MnCsTe2 (#119); r²SCAN+rVV10; net spin moment 1.00 μ_B/atom
LuBiO2Cl2 (P4mm); DFT-HSE06; theoretical band gap Eg 4.01 eV
PrIrPtB (P3212); DFT-PBE; theoretical density 13.02 g/cc; E_hull (compound itself excluded from the hull) 80 meV/atom; density of states at the Fermi level 0.60 per eV per atom
In4KCl5 (#2); r²SCAN+rVV10; cell volume per atom 30.3 Å^3/atom